Simulation summary

compound; symmetry; case; observed; functional; n(0) (IPA); IPA birefringence Δn(0) in the static limit
strontium pyroborate; P2₁/c; gap: HSE06, wavelength: 589, thickness: 500; -; r²SCAN with independent particles and HSE06's gap, at long wavelengths; 1.64; 0.069
monoclinic hafnium oxide; -; gap: HSE06, wavelength: 589, thickness: 500; HfO2 (monoclinic, P21/c): refractive index 1.89 (film, at 630 nm, sputtered 180 min, 780 nm thick, spectrophotometry); r²SCAN with independent particles and HSE06's gap, at long wavelengths; 2.06; 0.070
HgP; R-3m; gap: own, wavelength: 589, thickness: 500; -; r²SCAN with independent particles and r²SCANh's gap, at long wavelengths; 4.266; 0.828
zinc germanate; R3̄; gap: own, wavelength: 589, thickness: 500; refractive index 1.802 (at 589 nm, greatest principal value); r²SCAN with independent particles and HSE06's gap, at long wavelengths; 1.74; 0.023
RbLuZnSe3; Cmcm; gap: own, wavelength: 589, thickness: 500; -; r²SCAN with independent particles and r²SCANh's gap, at long wavelengths; 2.267; 0.122
magnesium tetraphosphide; P2₁/c; gap: HSE06, wavelength: 589, thickness: 500; -; r²SCAN with independent particles and HSE06's gap, at long wavelengths; 3.02; 0.213
SnBaGe₃O₉; P6̄c2; gap: HSE06, wavelength: 589, thickness: 500; -; r²SCAN with independent particles and HSE06's gap, at long wavelengths; 1.699; 0.003
Ca2Ge; Pnma; gap: own, wavelength: 589, thickness: 500; -; r²SCAN with independent particles and r²SCAN+rVV10's gap, at long wavelengths; 3.67; 0.128